Computed values

[rVV10] InGaSe3 in P21/m, No. 11, sheet, thickness 1 layer: electron effective mass m* = 0.22 mₑ
[vdW-DF-C09] KNa2YBr5Cl in P1 (remark: doubtful): electron effective mass m* = 4.07 mₑ
[optPBE-vdW] MgSnPAs in Cc, No. 9: electron effective mass m* = 0.10 mₑ
[LDA] Ba2HfOS3 in Immm: electron effective mass m* = 0.57 mₑ
[r2SCAN] ordered PbS0.2Te0.8 in R-3m, No. 166 (remark: doubtful): electron effective mass m* = 0.15 mₑ
[vdW-DF-cx] Rb4Zn2PbSn in Amm2: electron effective mass m* = 0.46 mₑ
[r2SCAN] Ba2CaB2Se6 in C2/m: electron effective mass m* = 0.89 mₑ
[LAK] Mg2MnI6 in P-31m, No. 162: electron effective mass m* = 1.26 mₑ